First-principles data

When SrO2 (I4/mmm) is calculated with PBE+D3, the enthalpy of formation is -2.07 eV/atom. When SrO2 (I4/mmm) is measured, the formation enthalpy is -641.42 kJ/mol, or -2.216 eV/atom (298 K). We ran PBE+D3(BJ) on a two-dimensional (2D) nanosheet of VS$_{2}$ and found that its enthalpy of formation is -0.89 eV/atom. When Al3PSbAs (Pmm2) (2 + 2 superlattice) is calculated with PBEsol, the enthalpy of formation is -0.34 eV/atom. We ran PET-OMat-S (machine-learned potential) on CdMgTe2 (I-42d) and found that its enthalpy of formation is -0.67 eV/atom. We ran LAK on In$_{2}$AlAs$_{3}$ (P3m1, trigonal) (remark: doubtful: it includes the strain energy of another functional's geometry) and found that its enthalpy of formation is -0.45 eV/atom. When LaY$_{2}$AlO$_{6}$ (R3, rhombohedral) is calculated with PBE (remark: doubtful: it includes the strain energy of another functional's geometry), the enthalpy of formation is -3.22 eV/atom. When ZnHgS2 (Pmn21) is calculated with PET-MAD-S 1.6 (machine-learned potential), the enthalpy of formation is -0.60 eV/atom. When Mo$_{2}$W$_{2}$S$_{4}$Se$_{3}$Te (Pm, monoclinic) ((2+2) SL) is calculated with r2SCAN+D3(BJ), the enthalpy of formation is -0.77 eV/atom. We ran PET-OMat-S (machine-learned potential) on Cd₄TeSSe₂ (#8) (superlattice with 1/1 periodicity) and found that its enthalpy of formation is -0.42 eV/atom. We ran r²SCAN on CoPdBiAs (Pmm2, orthorhombic) and found that its enthalpy of formation is -0.03 eV/atom. We ran PBEsol on Al$_{2}$LaYO$_{6}$ (R32, rhombohedral) ((1+1) SL) and found that its enthalpy of formation is -3.40 eV/atom. When Be$_{2}$YNbSiGe (P-3m1, trigonal) ((2+2) SL) is calculated with PET-OMAD-S (machine-learned potential), the enthalpy of formation is -0.57 eV/atom.